Computed values

An ordered monolayer of the sulfonic acid C6H6O3S (R-SO3H → RSO3* + H*, R = phenyl, H* on a surface anion) on bare rutile TiO2(110) (2.61 × 10¹⁴ molecules/cm², 1 per cell) was studied in rev-vdW-DF2 (remark: not checked against measurements; sensitive to the slab's thickness), where its grafting energy per molecule from the vapour onto the ungrafted surface (favourable when negative) equals -2.44 eV and its monolayer formation energy per unit area from the uncoated surface and the gas (negative if favourable) equals -6.4 eV/nm².